tantalum sulfide (Ta6S) in P-1, no. 2, structure optimized with r2SCAN, axes chosen so that b > c > a
functional: LAK + Boltzmann transport with a constant mean free path
remark: the same calculation in r2SCAN missed its lab check; the mean Hall coefficient's sign depends on the scattering that is assumed
ordinary Hall effect (OHE) coefficient averaged over orientations at 295 K (weak field, negative for electrons): 3.03 ×10⁻¹⁰ m³/C

LaPd in Cmcm, r2SCAN structure, axes a < c < b
functional: HSE06 + Boltzmann transport with a constant relaxation time
remark: the same calculation in r2SCAN missed its lab check on Hall coefficients for a constant mean free path
ordinary RH (B ∥ a, B → 0, 295 K): -0.921 ×10⁻¹⁰ m³/C
ordinary Hall coefficient for B ∥ b and ωcτ ≪ 1 at 295 K (RH < 0 for electrons): 0.944 ×10⁻¹⁰ m³/C
ordinary part of the weak-field Hall coefficient at 295 K for H//c (RH < 0 if electron-like): -0.188 ×10⁻¹⁰ m³/C
ordinary Hall effect (OHE) coefficient averaged over orientations at 295 K (weak field, negative for electrons): -0.055 ×10⁻¹⁰ m³/C

β-NiAl, r2SCAN-relaxed structure
functional: HSE06 + Boltzmann transport with a constant mean free path
remark: the same calculation in r2SCAN missed its lab check
ordinary Hall coefficient R0 in the weak-field limit at 295 K (negative for electron-like carriers): 0.578 ×10⁻¹⁰ m³/C

bismuth iodide (Bi9I2) in P21/m, no. 11, relaxed using the r2SCAN functional, b the shortest axis and c the longest
functional: r²SCAN + SOC + Boltzmann transport with a constant relaxation time
remark: the same calculation in r2SCAN missed its lab check on Hall coefficients for a constant mean free path; without dispersion, so weakly bound layers or chains may lie too far apart; the mean Hall coefficient's sign depends on the scattering that is assumed; so anisotropic that a polycrystal's value can lie far from the mean
ordinary Hall effect (OHE) coefficient averaged over orientations at 295 K (weak field, negative for electrons): 24.6 ×10⁻¹⁰ m³/C

lanthanum copper phosphide (LaCu4P3) in P4/nmm, no. 129, r2SCAN-relaxed structure
functional: r²SCAN + Boltzmann transport with a constant relaxation time
remark: this method missed its lab check on Hall coefficients for a constant mean free path; a component's sign depends on the scattering that is assumed
ordinary RH (B ∥ a, B → 0, 295 K): 9.08 ×10⁻¹⁰ m³/C
ordinary part of the weak-field Hall coefficient at 295 K for H//c (RH < 0 if electron-like): -3.22 ×10⁻¹⁰ m³/C
ordinary Hall effect (OHE) coefficient averaged over orientations at 295 K (weak field, negative for electrons): 4.98 ×10⁻¹⁰ m³/C

La4As3 in I-43d, r2SCAN structure
functional: PBEsol + Boltzmann transport with a constant relaxation time
remark: the same calculation in r2SCAN missed its lab check on Hall coefficients for a constant mean free path; without dispersion, so weakly bound layers or chains may lie too far apart; the mean Hall coefficient's sign depends on the scattering that is assumed
ordinary Hall coefficient R0 in the weak-field limit at 295 K (negative for electron-like carriers): 2.11 ×10⁻¹⁰ m³/C

zirconium palladium silicide (ZrPdSi) in Pnma, no. 62, relaxed using the r2SCAN functional, b the shortest axis and c the longest
functional: LAK + Boltzmann transport with a constant relaxation time
remark: the same calculation in r2SCAN missed its lab check on Hall coefficients for a constant mean free path; its Fermi surface is small, so slight doping could change this greatly
ordinary RH (B ∥ a, B → 0, 295 K): -200 ×10⁻¹⁰ m³/C
ordinary Hall coefficient for B ∥ b and ωcτ ≪ 1 at 295 K (RH < 0 for electrons): 67.1 ×10⁻¹⁰ m³/C
ordinary part of the weak-field Hall coefficient at 295 K for H//c (RH < 0 if electron-like): 17.5 ×10⁻¹⁰ m³/C
ordinary Hall effect (OHE) coefficient averaged over orientations at 295 K (weak field, negative for electrons): -38.5 ×10⁻¹⁰ m³/C

thallium copper telluride (TlCu2Te2) in I4/mmm, no. 139, r2SCAN-relaxed structure
functional: HSE06 + Boltzmann transport with a constant mean free path
remark: the same calculation in r2SCAN missed its lab check; the mean Hall coefficient's sign depends on the scattering that is assumed; so anisotropic that a polycrystal's value can lie far from the mean
ordinary RH (B ∥ a, B → 0, 295 K): -0.711 ×10⁻¹⁰ m³/C
ordinary part of the weak-field Hall coefficient at 295 K for H//c (RH < 0 if electron-like): 5.24 ×10⁻¹⁰ m³/C
ordinary Hall effect (OHE) coefficient averaged over orientations at 295 K (weak field, negative for electrons): 1.27 ×10⁻¹⁰ m³/C

yttrium cobalt carbide (YCoC2) in Amm2, no. 38, r2SCAN-optimized geometry with lattice parameters a < b < c
functional: LAK + Boltzmann transport with a constant relaxation time
remark: the same calculation in r2SCAN missed its lab check on Hall coefficients for a constant mean free path; the mean Hall coefficient's sign depends on the scattering that is assumed
ordinary RH (B ∥ a, B → 0, 295 K): 5.39 ×10⁻¹⁰ m³/C
ordinary Hall coefficient for B ∥ b and ωcτ ≪ 1 at 295 K (RH < 0 for electrons): 2.77 ×10⁻¹⁰ m³/C
ordinary part of the weak-field Hall coefficient at 295 K for H//c (RH < 0 if electron-like): -9.16 ×10⁻¹⁰ m³/C
ordinary Hall effect (OHE) coefficient averaged over orientations at 295 K (weak field, negative for electrons): -0.335 ×10⁻¹⁰ m³/C

gold thallium antimonide (AuTlSb) in Pna21, no. 33, structure optimized with r2SCAN, axes chosen so that b > a > c
functional: PBEsol + Boltzmann transport with a constant relaxation time
remark: the same calculation in r2SCAN missed its lab check on Hall coefficients for a constant mean free path; without dispersion, so weakly bound layers or chains may lie too far apart; so anisotropic that a polycrystal's value can lie far from the mean
ordinary RH (B ∥ a, B → 0, 295 K): 23.0 ×10⁻¹⁰ m³/C
ordinary Hall coefficient for B ∥ b and ωcτ ≪ 1 at 295 K (RH < 0 for electrons): 23.2 ×10⁻¹⁰ m³/C
ordinary part of the weak-field Hall coefficient at 295 K for H//c (RH < 0 if electron-like): 18.6 ×10⁻¹⁰ m³/C
ordinary Hall effect (OHE) coefficient averaged over orientations at 295 K (weak field, negative for electrons): 21.6 ×10⁻¹⁰ m³/C

Hf-Ni-Sn compound Hf2Ni2Sn in P4/mbm, no. 127, r2SCAN-relaxed structure
functional: PBEsol + Boltzmann transport with a constant mean free path
remark: the same calculation in r2SCAN missed its lab check; so anisotropic that a polycrystal's value can lie far from the mean
ordinary RH (B ∥ a, B → 0, 295 K): 0.278 ×10⁻¹⁰ m³/C
ordinary part of the weak-field Hall coefficient at 295 K for H//c (RH < 0 if electron-like): 8.12 ×10⁻¹⁰ m³/C
ordinary Hall effect (OHE) coefficient averaged over orientations at 295 K (weak field, negative for electrons): 2.89 ×10⁻¹⁰ m³/C

La-Ni-In compound LaNi2In in Pmma, no. 51, relaxed using the r2SCAN functional, b the shortest axis and c the longest
functional: LAK + Boltzmann transport with a constant mean free path
remark: the same calculation in r2SCAN missed its lab check
ordinary RH (B ∥ a, B → 0, 295 K): 1.52 ×10⁻¹⁰ m³/C
ordinary Hall coefficient for B ∥ b and ωcτ ≪ 1 at 295 K (RH < 0 for electrons): -1.97 ×10⁻¹⁰ m³/C
ordinary part of the weak-field Hall coefficient at 295 K for H//c (RH < 0 if electron-like): -0.283 ×10⁻¹⁰ m³/C
ordinary Hall effect (OHE) coefficient averaged over orientations at 295 K (weak field, negative for electrons): -0.244 ×10⁻¹⁰ m³/C

Na2HgPb in Cmcm, r2SCAN structure, axes c < b < a
functional: PBEsol + Boltzmann transport with a constant mean free path
remark: the same calculation in r2SCAN missed its lab check; a component's sign depends on the scattering that is assumed; so anisotropic that a polycrystal's value can lie far from the mean
ordinary RH (B ∥ a, B → 0, 295 K): 6.60 ×10⁻¹⁰ m³/C
ordinary Hall coefficient for B ∥ b and ωcτ ≪ 1 at 295 K (RH < 0 for electrons): 49.3 ×10⁻¹⁰ m³/C
ordinary part of the weak-field Hall coefficient at 295 K for H//c (RH < 0 if electron-like): 34.6 ×10⁻¹⁰ m³/C
ordinary Hall effect (OHE) coefficient averaged over orientations at 295 K (weak field, negative for electrons): 30.2 ×10⁻¹⁰ m³/C

scandium iridium silicide (Sc4Ir7Si6) in Im-3m, no. 229, r2SCAN-relaxed structure
functional: r²SCAN + SOC + Boltzmann transport with a constant mean free path
remark: the same calculation in r2SCAN missed its lab check; the mean Hall coefficient's sign depends on the scattering that is assumed
ordinary Hall coefficient R0 in the weak-field limit at 295 K (negative for electron-like carriers): -0.184 ×10⁻¹⁰ m³/C

beta-brass (CuZn) in Pm-3m, no. 221, r2SCAN-relaxed structure
functional: HSE06 + Boltzmann transport with a constant mean free path
remark: the same calculation in r2SCAN missed its lab check
ordinary Hall coefficient R0 in the weak-field limit at 295 K (negative for electron-like carriers): 0.444 ×10⁻¹⁰ m³/C

Pd3Te2 in Cmcm, r2SCAN structure, axes a < c < b
functional: LAK + Boltzmann transport with a constant mean free path
remark: the same calculation in r2SCAN missed its lab check; a component's sign depends on the scattering that is assumed; so anisotropic that a polycrystal's value can lie far from the mean
ordinary RH (B ∥ a, B → 0, 295 K): 2.56 ×10⁻¹⁰ m³/C
ordinary Hall coefficient for B ∥ b and ωcτ ≪ 1 at 295 K (RH < 0 for electrons): 0.798 ×10⁻¹⁰ m³/C
ordinary part of the weak-field Hall coefficient at 295 K for H//c (RH < 0 if electron-like): 1.45 ×10⁻¹⁰ m³/C
ordinary Hall effect (OHE) coefficient averaged over orientations at 295 K (weak field, negative for electrons): 1.60 ×10⁻¹⁰ m³/C